DFT results

RuV5Si2 [P-4m2]
functional: PET-OMat-S (machine-learned potential)
formation energy per atom: -0.54 eV per atom

In4GaP4Bi [R3m]
functional: SevenNet-0 (machine-learned potential)
formation energy per atom: -0.16 eV per atom

AlIrBaO6 [P-31m]
functional: N12
formation energy per atom: -1.53 eV per atom

C6H12N2Te4 [P-1]
functional: PBEsol+D3(BJ)
formation energy per atom: 0.03 eV per atom

Ni2In3Bi [Fmm2]
functional: BEEF-vdW
formation energy per atom: -0.05 eV per atom

Bi2SSeTe [Pm]
functional: rev-vdW-DF2
formation energy per atom: -0.37 eV per atom

AlSc2YN4 [Pmmm]
functional: PET-OMat-S (machine-learned potential)
formation energy per atom: -1.62 eV per atom

AuRu3Y2 [R-3m]
functional: PBEsol
formation energy per atom: -0.35 eV per atom

VB4 [Immm]
functional: SCAN
remark: doubtful: it includes the strain energy of another functional's geometry
formation energy per atom: -0.29 eV per atom

NiGe4 [P3_121]
functional: SevenNet-0 (machine-learned potential)
formation energy per atom: -0.05 eV per atom

HgMoO4 (mercury(II) molybdate) [C2/c]
functional: HSE06
remark: doubtful: it includes the strain energy of another functional's geometry
formation energy per atom: -1.44 eV per atom

Zr2Si (dizirconium silicide) [P4/nmm]
functional: PET-MAD-S 1.6 (machine-learned potential)
formation energy per atom: -0.70 eV per atom
experiment: Zr2Si (CuAl2 type, I4/mcm): formation enthalpy = -50 kcal/mol (298 K)

Si4CSn3 [Pmm2]
functional: PBEsol
formation energy per atom: 0.36 eV per atom

SnSc3P2 [P6_3/mmc]
functional: r2SCAN
formation energy per atom: -1.39 eV per atom

Cr6C5 [C2/m]
functional: SevenNet-l3i5 (machine-learned potential)
formation energy per atom: -0.09 eV per atom

Al4RhRu3 [Cmmm]
functional: r2SCAN
formation energy per atom: -0.86 eV per atom

Zr3CN2 [P-6m2]
functional: PET-OMat-S (machine-learned potential)
formation energy per atom: -1.42 eV per atom

ScSi2 (scandium disilicide) [C2/m]
functional: RPA@r2SCAN
remark: doubtful: it includes the strain energy of another functional's geometry
formation energy per atom: -0.20 eV per atom

MoV5 [P-3m1]
functional: RPA@r2SCAN
formation energy per atom: -0.06 eV per atom

Ga2In2MgSr [P-3m1]
functional: SCAN
remark: doubtful: it includes the strain energy of another functional's geometry
formation energy per atom: -0.38 eV per atom

MoZrHfS6 [P-31c]
functional: r2SCAN+D3(BJ)
formation energy per atom: -1.44 eV per atom

V4MnIr5 [P4/mmm]
functional: TPSS
remark: doubtful
formation energy per atom: -0.42 eV per atom

GaMn4V3 [R-3m]
functional: MACE-MPA-0 (machine-learned potential)
formation energy per atom: -0.31 eV per atom

TbBa2SbO6 [Fm-3m]
functional: SevenNet-l3i5 (machine-learned potential)
formation energy per atom: -2.68 eV per atom

PtHfSe4 [C2/m]
functional: rSCAN
remark: doubtful: it includes the strain energy of another functional's geometry
formation energy per atom: -0.91 eV per atom

Cu2ZnO3 [Cmmm]
functional: RPA@r2SCAN
formation energy per atom: -0.74 eV per atom

AlNaTe2 [I-42d]
functional: HSE06
formation energy per atom: -0.82 eV per atom

CrMnMoO6 [P312]
functional: r2SCAN
remark: not the ground state
formation energy per atom: -2.16 eV per atom

HgCaAs [C2/m]
functional: SCAN
remark: doubtful: it includes the strain energy of another functional's geometry
formation energy per atom: -0.79 eV per atom

ZrP2O6F2 [P-3m1]
functional: LDA
remark: doubtful: it includes the strain energy of another functional's geometry
formation energy per atom: -3.00 eV per atom

La4GeAsTe2 [P2/m]
functional: r2SCAN+rVV10
formation energy per atom: -1.72 eV per atom

In2Ni3 [P-3m1]
functional: MS0
formation energy per atom: 0.01 eV per atom